DFT results

ωB97M-V//r2SCAN+rVV10 gives the reaction Zr* + DME(g) → Zr(DME)* (DME = 1,2-dimethoxyethane) at a top Zr atom (originally bonded to 6 F; already out on the surface, 6.4 Å from its lattice site) on fluorinated m-ZrO2(-111) with 18.0 F/nm² (in a rebuilt form of the surface, 1.33 nm² cell) (remark: not checked against measurements; includes a rearrangement of the surface; the surface has many rebuilt forms, and lower ones may exist; the surface is metastable, as it has a lower form) a reaction energy of the ligand uptake step of -2.59 eV.

rev-vdW-DF2//r2SCAN+rVV10 predicts that the reaction Ga(NMe2)2* + F* + Ga(NMe2)3(g) → Ga(NMe2)3* + GaF(NMe2)2(g) at the added Ga atom (originally bonded to 6 F) on GaF3(01-12) with one added GaF3 unit (2.01 nm² cell) (remark: not checked against measurements; a state may be metastable) has a reaction energy of the ligand uptake step of 0.15 eV.

RPBE//r2SCAN+rVV10 predicts that the reaction AlCl3(CO)* + CO(g) → AlCl3(CO)2* at a top Al atom (originally bonded to 3 O) on bare α-Al2O3(0001) (1.37 nm² cell) (remark: not checked against measurements; a state may be metastable; the last uptake includes an O atom's return to its site) has a reaction energy of the ligand uptake step of 0.65 eV.

rev-vdW-DF2//r2SCAN+rVV10 predicts that the reaction Zr(CO)* + CO(g) → Zr(CO)2* at a top Zr atom (originally bonded to 6 F) on a-ZrF4 (1.39 nm² cell) (remark: not checked against measurements; one site of one small amorphous model) has a reaction energy of the ligand uptake step of -0.30 eV.

r2SCAN+rVV10 predicts that the reaction Hf(tfac)2* + F* + Htfac(g) → Hf(tfac)3* + HF(g) (tfac = trifluoroacetylacetonate) at a top Hf atom (originally bonded to 6 F) on HfF4 (100) surface (1.52 nm² cell) (remark: not checked against measurements; a state may be metastable; crowded by its periodic images) has a reaction energy of the ligand uptake step of -0.08 eV.

HSE06-D3(BJ)//r2SCAN+rVV10 gives the reaction Al* + F* + Hhfac(g) → Al(hfac)* + HF(g) at a top Al atom (originally bonded to 6 F) on 6-coordinate surface site on α-AlF3(01-12) (1.92 nm² cell) (remark: not checked against measurements) a reaction energy of the ligand uptake step of -0.94 eV.

r2SCAN+rVV10 predicts that the reaction Ga* + Hacac(g) → Ga(acac)* + H* (on O) at a top Ga atom (originally bonded to 3 O) on bare (010) face of beta-phase Ga2O3 (1.37 nm² cell) (remark: not checked against measurements; the surface is metastable, as it has a lower form) has a reaction energy of the ligand uptake step of -3.84 eV.